Computed values

GGA-PBEsol gives ZrPt$_{3}$Se$_{5}$Te$_{3}$ (space group P3m1) a density of states within about 0.4 eV of the Fermi energy of 0.336 states/eV per atom.
GGA-PBE gives TaGeC2 (space group P63mc) a density of states within about 0.4 eV of the Fermi energy of 0.298 states/eV per atom.
PBE+D3(BJ) predicts that HfVSe$_{4}$ (space group P$\bar{3}$m1) (ε$_{biax}$ = +2% in the (0001) plane, all other strains zero) has a density of states within about 0.4 eV of the Fermi energy of 0.478 states/eV per atom, a spin polarisation in the vicinity of the Fermi level of 67.97 %, a largest single-site spin moment (m$_{max}$) of 1.291 μB, an energy relative to the unstrained structure of 6.530 meV atom⁻¹ and a mean in-plane stress σ$_{∥}$ (positive = tensile) of 2.368 GPa.
GGA-PBEsol gives ordered Zr$_{0.25}$Ti$_{0.75}$Si (space group P2$_{1}$/m) (+2.25% uniaxial strain parallel to [010]) (remark: doubtful: the average over energy may be far from the value at the Fermi level itself, and can even change the other way) a density of states within about 0.4 eV of the Fermi energy of 0.385 states/eV per atom.
GGA-PBE predicts that ordered Hf$_{0.125}$Ti$_{0.875}$Si (space group Pmmm) (+1.6% axial strain along [010] at fixed cross-section) has a density of states within about 0.4 eV of the Fermi energy of 0.580 states/eV per atom.
GGA-PBEsol gives Ta$_{2}$NbN$_{3}$ (space group P3) (-2.4% uniaxial strain parallel to [11$\bar{2}$0]) (remark: doubtful: the average over energy may be far from the value at the Fermi level itself, and can even change the other way) a density of states within about 0.4 eV of the Fermi energy of 0.124 states/eV per atom.
GGA-PBE gives CoNiSi$_{4}$ (space group R$\bar{3}$m) (-2.4% axial strain along [0001] at fixed cross-section) a density of states within about 0.4 eV of the Fermi energy of 0.208 states/eV per atom, an energy relative to the unstrained structure of 7.721 meV atom⁻¹ and a uniaxial stress (tension positive) of -8.073 GPa.
GGA-PBE predicts that VO (space group I4/mmm) (+3.6% [110]/[001] shear strain) has a density of states within about 0.4 eV of the Fermi energy of 0.534 states/eV per atom, a largest single-site spin moment (m$_{max}$) of 2.007 μB, an energy relative to the unstrained structure of -0.421 meV atom⁻¹ and a shear stress of -0.336 GPa.